Computed values

Compound & Space group & Functional & Remark & Total magnetic moment per atom [Bohr magnetons per atom] \\
\hline
TmGeO & R$\bar{3}$m & r2SCAN meta-GGA & 4f moments left out & 0.00 \\
BaSb2F12 & P-1 & r2SCAN+rVV10 & - & 0.00 \\
tetragonal Mo5Si3 & I4/mcm & r2SCAN meta-GGA & - & 0.00 \\
TaRe & Pm$\bar{3}$m & r2SCAN+rVV10 & - & 0.00 \\